| Compound | Symmetry | Case | Functional | Remark | Result |
|---|---|---|---|---|---|
| Zr12CuC8 | R-3m | - | r2SCAN | the magnetic order is undecided | magnetic moment 0.1 Bohr magnetons per atom |
| CaY2Ga6 intermetallic | P6/mmm | - | r2SCAN | - | incompressibility 72 GPa |
| Zr2Zn3Ga intermetallic | R-3m | (11-23) surface | r2SCAN | - | specific surface energy 1.7 J/m^2 |
| alpha-silver antimony disulfide | C2/c | - | r²SCAN+rVV10 | - | magnetic moment 0.0 Bohr magnetons per atom |